Computed values

- zinc-blende GaAs (F$\bar{4}$3m), neutral As vacancy ($\mathrm{V_{As}}$), 32-atom cell: r²SCAN+D3(BJ) (remark: doubtful) cell spin magnetic moment 0.316 μB, largest single-site spin moment (m$_{max}$) 0.021 μB